Q: What does DD-PBE0 on HSE06 geometries give for Hg on the Al site (HgAl) in sapphire (aluminum(III) oxide) (charge +1, spin 1, about C3 symmetry, nucleus: O with 4 Al at 1.84 to 2.01 Å, 4.2 Å from the atom with the most spin, mean of 3 alike)?
A: The isotropic ¹⁷O hyperfine coupling a is -3.19 MHz, the axial ¹⁷O hyperfine coupling b (A∥ = a + 2b) is -1.80 MHz, the quadrupole coupling eQVzz/h of ¹⁷O is 2.13 MHz and the net spin on the atom (in its Voronoi cell) is 0.019 electrons.

Q: What does r²SCAN on HSE06 geometries give for the Mg-Cu pair (Mg_{Hf}–Cuᵢ) in monoclinic hafnium(IV) oxide [P2₁/c] (charge 0, spin 1/2, about C1 symmetry, nucleus: O with 1 Cu at 1.91 Å, 2 Hf at 2.07 to 2.16 Å and 1 Mg at 2.14 Å, 1.91 Å from the atom with the most spin) (remark: in a test radical the isotropic part was over 25% off the all-electron value)?
A: The isotropic ¹⁷O hyperfine coupling a is -46.9 MHz and the axial ¹⁷O hyperfine coupling b (A∥ = a + 2b) is -17.1 MHz.